First-principles data

V2IrN (space group P-6m2) | r2SCAN | site magnetic moment (max.) 0.57 μ_B | spontaneous magnetization 0.00 T | modulus of the electron spin polarization P(EF) 0.0 % | E(lowest non-FM order) − E(FM) -11 meV per magnetic atom
orthorhombic F13K3Mg2Ti2 (space group Immm, No. 71) | r2SCAN+U | site magnetic moment (max.) 0.69 μ_B | spontaneous magnetization 0.00 T | E(lowest non-FM order) − E(FM) -23 meV per magnetic atom
monoclinic BiBrMnS2 (space group C2/m, No. 12) | r2SCAN | site magnetic moment (max.) 4.39 μ_B | spontaneous magnetization 0.00 T | E(lowest non-FM order) − E(FM) -26 meV per magnetic atom
tetragonal Cl5CoCs3 (space group I4/mcm, No. 140) | r2SCAN+rVV10 (remark: the magnetic order is undecided) | site magnetic moment (max.) 2.48 μ_B | spontaneous magnetization 0.12 T | E(lowest non-FM order) − E(FM) 0.0 meV per magnetic atom [experimental value: ordered moment 3.2 μB (tetragonal, for Co, neutron diffraction)]
tetragonal As2CsTc2 (space group I4/mmm, No. 139) | r2SCAN (remark: the magnetic order is undecided) | site magnetic moment (max.) 0.53 μ_B | spontaneous magnetization 0.11 T | modulus of the electron spin polarization P(EF) 3 % | E(lowest non-FM order) − E(FM) 0.0 meV per magnetic atom
monoclinic AsFe2O5 (space group C2/c, No. 15) | HSE06 | site magnetic moment (max.) 3.99 μ_B | spontaneous magnetization 0.00 T | E(lowest non-FM order) − E(FM) -50 meV per magnetic atom
tetragonal As2BaNiV (space group P4/nmm, No. 129) | r2SCAN | site magnetic moment (max.) 1.57 μ_B | spontaneous magnetization 0.00 T | modulus of the electron spin polarization P(EF) 0.0 % | E(lowest non-FM order) − E(FM) -119 meV per magnetic atom
Be2MoI2Cl5 (space group Pma2) | r2SCAN+U | site magnetic moment (max.) 2.16 μ_B | spontaneous magnetization 0.00 T | E(lowest non-FM order) − E(FM) -104 meV per magnetic atom